First-principles data

Compound & Space group & System & measured & Theory & Formation energy from the elements [eV per atom] \\
\hline
PaFeGe & F-43m & - & - & DFT-r2SCAN & -0.23 \\
Lu$_{2}$YC & Immm, #71 & NSP calculation & - & r²SCAN+D4 & -0.26 \\
Ti$_{2}$Ge$_{2}$Nb$_{2}$N$_{3}$ & P$\bar{3}$m1, #164 & - & - & DFT-r2SCAN & -1.12 \\
Rb6Bi7Te14 & P-3m1 & - & - & r²SCAN+rVV10 & -0.64 \\
Zn2GeSiAs4 & I-4 & - & - & r²SCANh & -0.27 \\
Ta$_{2}$Ru$_{8}$Al$_{7}$Ge & Amm2, #38 & - & - & revTPSS & -0.69 \\
AcRh$_{2}$Ge & Cmcm, #63 & - & - & DFT-r2SCAN & -0.89 \\
BAs & R3m, #160 & - & - & r²SCAN+rVV10 & -0.11 \\
Na$_{2}$LiTlP$_{2}$O$_{7}$ & C222$_{1}$, #20 & - & - & r²SCAN+rVV10 & -2.32 \\
PdTi35N36 & P4/mmm & - & - & DFT-r2SCAN & -1.86 \\
Zn3Te4 & C2/c & - & - & r²SCAN+rVV10 & -0.38 \\
Ra2Ba2CuAsS3 & P63/mmc & - & - & DFT-r2SCAN & -1.83 \\
Ni$_{3}$Pt$_{2}$Ga$_{10}$ & P4/mbm, #127 & - & - & DFT-r2SCAN & -0.43 \\
Cu3SCl2 & Imm2 & - & - & DFT-r2SCAN & -0.50 \\
Bi$_{2}$Te$_{3}$ & C2/m, #12 & - & Bi2Te3 (hexagonal, R-3m): formation enthalpy = -78.7 kJ/mol (298 K) & r²SCAN+D4 & -0.24 \\
Pb2SnO4 & P42/mbc & - & - & DFT-HSE06 & -1.35 \\
ZnBe2S3 & Cmc21 & - & - & r²SCAN+rVV10 & -1.14 \\
Ti2AgC & P63/mmc & - & - & DFT-r2SCAN & -0.52 \\
Cd2NbSbO7 & P4122 & - & - & DFT-r2SCAN & -1.96 \\
BaCa$_{2}$Cl$_{6}$ & P$\bar{3}$1m, #162 & - & - & DFT-r2SCAN & -2.78 \\
Sr$_{2}$LaTe$_{3}$ & I4/mmm, #139 & - & - & DFT-r2SCAN & -1.94 \\
Pb4Nb3Se6 & P31m & - & - & r²SCAN+rVV10 & -0.68 \\
YZrAsS & R3m, #160 & - & - & DFT-PBEsol & -1.64 \\
Y$_{3}$Co$_{13}$B$_{2}$ & P6/mmm, #191 & - & - & DFT-r2SCAN & -0.16 \\